SrMn2Cl6 (P-31m) by r2SCAN meta-GGA → m_h* (harmonic average over directions) 2.117 m0
KCuO (Cmcm) by AM05 (remark: doubtful) → m_h* (harmonic average over directions) 0.795 m0
ScAgS2 (P-3m1) by DFT (PBEsol) → m_h* (harmonic average over directions) 0.319 m0, Voigt–Reuss–Hill shear modulus 24.36 GPa, isotropic Young's modulus in the Voigt–Reuss–Hill (VRH) scheme 66.72 GPa, C11 135.1 GPa, C12 59.17 GPa
Cl6In2Zr (P-3m1) by DFT-LDA → m_h* (harmonic average over directions) 0.716 m0
CsInCdBr6 (P312) by mBEEF (remark: doubtful) → m_h* (harmonic average over directions) 3.481 m0
RbK4AuBi2 (R-3m) by vdW-DF-cx → m_h* (harmonic average over directions) 0.593 m0
Al6AsN5 (P31m) by DFT (PBEsol) (remark: doubtful) → m_h* (harmonic average over directions) 1.605 m0
Rb4HFBr2 (P2/m) by r2SCAN meta-GGA (remark: doubtful) → m_h* (harmonic average over directions) 3.182 m0
AlB4P4Sb (I-4) by DFT-LDA → m_h* (harmonic average over directions) 0.398 m0
Be2Pb4S3Se3 (C2/m) by r2SCAN meta-GGA → m_h* (harmonic average over directions) 0.395 m0
As5BGa4 (I-4) by r2SCAN meta-GGA → m_h* (harmonic average over directions) 0.154 m0
InGa4AlN6 (P3m1) by DFT (PBEsol) → m_h* (harmonic average over directions) 0.595 m0, Voigt–Reuss–Hill shear modulus 93.87 GPa, isotropic Young's modulus in the Voigt–Reuss–Hill (VRH) scheme 239.5 GPa, C11 311.8 GPa, C12 119.0 GPa
Al3As2P (P3m1) by SCAN → m_h* (harmonic average over directions) 0.298 m0
Na4NbO12Ta3 (Im-3m) by DFT (PBEsol) (remark: doubtful) → m_h* (harmonic average over directions) 1.612 m0
BaO3Sr2 (Immm) by HLE17 (remark: doubtful) → m_h* (harmonic average over directions) 1.159 m0
K3MgCuBiO6 (C2) by DFT (PBEsol) (remark: doubtful: the gap is so narrow that the bands may be inverted) → m_h* (harmonic average over directions) 5.936 m0